Calculated properties

(NH2 + H)/Si(100)-(2×1) (one pair on each dimer, every NH2 on the same side of the row), etch step (*Si)2(*SiH)Si(NH2) + H2O(g) → (*Si)2(*SiH)Si(OH) + NH3(g) (H2O replacing NH2), simulation cell of 1.18 nm² by RPBE//r²SCAN+rVV10 (remark: not checked against measurements) → initial-state adsorption energy Ead (negative for binding) -0.19 eV, overall reaction energy (isolated reactants to isolated products) -0.45 eV, reaction energy ΔEr (free reactants to adsorbed products, desorption excluded) -0.12 eV, desorption energy of the gas-phase product -0.33 eV
hydroxylated alpha-Al2O3 (0001) surface with 15.3 bridging OH groups per square nanometre, reaction O-H* + AlMe3 → O-AlMe2* + CH4 (first ligand exchange), A = 1.37 nm² per surface cell by r²SCAN+rVV10 (remark: not checked against measurements) → pre-reaction adsorption energy, negative when bound -1.72 eV, reaction energy ΔE, separated reactants → separated products -2.54 eV, E(adsorbed products) − E(separated reactants), before desorption -2.77 eV, product desorption energy 0.23 eV
fluorinated (-111)-oriented slab of monoclinic HfO2 with 18.3 × 10¹⁴ fluorine atoms per cm², ligand transfer F* + TiCl4 → Cl* + TiFCl3, which hands Cl to a top Hf atom (originally bonded to 5 F and 3 O; already with 1 Cl in place of as many F), surface area of 1.31 nm² per cell by ωB97M-V//r²SCAN+rVV10 (remark: not checked against measurements; the starting surface has a lower form; the surface is metastable, as it has a lower form) → binding energy of the reactant on the surface before reaction (negative if bound) -0.70 eV, energy of the adsorbed products relative to the separated reactants, before desorption -0.36 eV
α-cristobalite SiO2(101) surface with 4.9 single silanol groups/nm², reaction O-H* + SiMeCl3 → O-SiMeCl2* + HCl (first ligand exchange), in-plane supercell area of 1.63 nm² by HSE06-D3(BJ)//r²SCAN+rVV10 with a ωB97M-V cluster correction (remark: not checked against measurements) → reactant Ead (negative for exothermic adsorption) -0.58 eV, overall reaction energy ΔE (isolated reactants → isolated products) -0.57 eV, energy of reaction with all products still adsorbed, relative to the isolated reactants -1.04 eV, gaseous product desorption energy 0.47 eV